Calculated properties

With rMS-RPBEl, we obtain for zinc orthosilicate-II a theoretical direct band gap of 3.229 eV. As measured, Zn2SiO4 (willemite, R-3) has a band gap of 5.4 eV.

With DFT-LDA, we obtain for monoclinic Al2BiSbTe4 (space group P2/m) a formation energy per atom of -0.13 eV per atom.

With HSE06 hybrid DFT, we obtain for KCd2InSe4 (space group I-42m) (remark: doubtful: it relaxed to a cell whose proportions differ from the given one's by over 8%) a theoretical direct band gap of 1.663 eV, a hole conductivity effective mass (directional harmonic mean) of 0.511 m_e, a Voigt–Reuss–Hill shear modulus of 8.50 GPa, a VRH Young's modulus of 23.62 GPa, a polycrystalline Poisson's ratio ν (Hill average) of 0.389 and a longitudinal acoustic velocity (polycrystalline average) of 3.206 km s⁻¹.

With HSE06 hybrid DFT, we obtain for tetragonal copper cadmium germanium selenide (-0.8% axial strain in the [100] direction) a theoretical energy gap of 0.89 eV. In experiments on unstrained Cu2CdGeSe4 (α, stannite type, I-42m), the band gap is 1.2 eV.

With r2SCAN meta-GGA, we obtain for BaCoS2O8 (space group C2/m) a volume per atom of 13.9 Å3/atom.

With DFT (PBEsol), we obtain for MnIrGa (space group I4mm) (remark: not the ground state; without LO-TO splitting) a highest optical phonon frequency at Γ of 286 cm^-1.

Calculations on PtS (space group P42/mmc) (+2% uniaxial strain along [100], other dimensions held) with evGW0@r2SCAN yield a theoretical direct band gap of 1.502 eV. In the lab, unstrained PtS (P42/mmc) shows an optical gap of 0.8 eV (300 K, direct).

Calculations on orthorhombic PbHgS2 (space group Pmn2_1) (P = 1 GPa) with HSE06 hybrid DFT yield a theoretical direct band gap of 1.006 eV.

With HSE06 hybrid DFT, we obtain for CsKSbF6 (space group P3m1) an elastic stiffness coefficient c33 of 18.58 GPa, an elastic stiffness coefficient c44 of 7.35 GPa, a polycrystalline Poisson's ratio ν (Hill average) of 0.413, a longitudinal acoustic velocity (polycrystalline average) of 2.370 km s⁻¹, a polycrystalline shear wave velocity of 0.913 km s⁻¹ and a θD from the mean sound velocity of 116.0 K.

With DFT (PBEsol), we obtain for cubic Ti2CoPb (space group F-43m) an elastic stiffness coefficient c12 of 117.7 GPa, an elastic stiffness coefficient c44 of 48.88 GPa, a largest local spin magnetic moment μ_spin of 1.464 Bohr magnetons, a polycrystalline Poisson's ratio ν (Hill average) of 0.372, a longitudinal acoustic velocity (polycrystalline average) of 4.449 km s⁻¹ and a polycrystalline shear wave velocity of 2.011 km s⁻¹.

With r2SCAN+SOC, we obtain for rhombohedral Al5N2P3 (space group R3m) (remark: doubtful: the gap is so narrow that the bands may be inverted) a hole conductivity effective mass (directional harmonic mean) of 0.428 m_e.

With r2SCAN meta-GGA, we obtain for Sr5BaO6 (space group C2/m) an average nearest-neighbor distance at the 6-coordinate Ba site of 2.692 Å.

Calculations on cubic ordered In0.875Al0.125 (space group Fm-3m) with r2SCAN meta-GGA yield a formation energy per atom of 0.08 eV per atom.

Calculations on Mg2PbS3 (space group P-3m1) (-1% biaxial strain in the (0001) plane) with r2SCAN meta-GGA yield an a of 3.789 Å, a lattice parameter c of 9.725 Å, a density of 4.834 g/cm^3, a nearest-neighbor distance averaged over all atoms of 2.669 Å, a shortest S–neighbor distance in the first coordination shell of 2.610 Å and a distance from S to its farthest first-shell neighbor of 2.936 Å.

With optB86b-vdW, we obtain for Ba4SbCl5 (space group Immm) (remark: doubtful: it includes the strain energy of another functional's geometry) a formation energy per atom of -2.34 eV per atom.

Calculations on Zr2TaC3 (space group P-3m1) with MS0 yield a volume per atom of 12.3 Å3/atom.

Calculations on rhombohedral KBa2TlI6 (space group R3) with r2SCAN meta-GGA yield a volume per atom of 52.6 Å3/atom.

Calculations on trigonal CdBeSSe (space group P3m1) with r2SCAN+rVV10 yield a me* of 0.24 m_e.

Calculations on tetragonal CdCo2P2 (space group I4/mmm) (biaxially strained by +1.5% in the (100) plane) with r2SCAN meta-GGA yield a volume per atom of 13.4 Å3/atom.

With SevenNet-l3i5 (machine-learned potential), we obtain for monoclinic BeMn4Se2Te3 (space group Cm) (remark: not the ground state) a softest optical mode frequency at q = 0 (negative if unstable) of 34.22 cm^-1.

With HSE06 hybrid DFT, we obtain for cubic ScRu3C (space group Pm-3m) a theoretical energy gap of 0.00 eV.

Calculations on Rb2HgBr3Cl (space group Cm) (on the lattice of K2HgBr3Cl) with r2SCAN meta-GGA (remark: without LO-TO splitting) yield a highest optical phonon frequency at Γ of 255 cm^-1.

Calculations on cubic MnAl3 (space group Pm-3m) (P = 12 GPa) with MACE-MPA-0 (machine-learned potential) yield a softest optical mode frequency at q = 0 (negative if unstable) of 185.3 cm^-1.

Calculations on Ga5AlP2As4 (space group R3) with HSE06 hybrid DFT yield a theoretical direct band gap of 1.640 eV.

Calculations on monoclinic CaNbSbO6 (space group Cm) with WC (remark: doubtful) yield a hole conductivity effective mass (directional harmonic mean) of 2.402 m_e.

Calculations on monoclinic PbCdSn2Se4 (space group P2/m) (-1.5% axial strain in the [100] direction) with HISS yield a strain energy of 1.095 meV per atom and a σ (uniaxial, tension positive) of -0.871 GPa.

With r2SCAN meta-GGA, we obtain for rhombohedral K3Na3Sb2AsH3 (space group R3) a density of 2.533 g/cm^3, a nearest-neighbor distance averaged over all atoms of 2.342 Å, an a of 9.174 Å, a lattice parameter c of 13.70 Å, a mean nearest-neighbour distance of Sb of 1.742 Å and a mean nearest-neighbour distance of As of 1.545 Å.

With r2SCAN meta-GGA, we obtain for In2Ga3N4Sb (space group R3m) a softest optical mode frequency at q = 0 (negative if unstable) of 30.06 cm^-1.

Calculations on monoclinic Mo2SSeTe2 (space group Pm) with rVV10 yield a softest optical mode frequency at q = 0 (negative if unstable) of 99.43 cm^-1.

With PET-OMat-S (machine-learned potential), we obtain for tetragonal K2AuH5 (space group I4mm) a B0 of 13 GPa.

With HSEsol, we obtain for orthorhombic WGe5C6 (space group C222) (P = 3 GPa) a theoretical energy gap of 0.00 eV.

With DFT (PBEsol), we obtain for monoclinic Rb2HOBr (space group P2_1/m) (+1% axial strain in the [001] direction) (remark: without LO-TO splitting) a highest optical phonon frequency at Γ of 3638 cm^-1.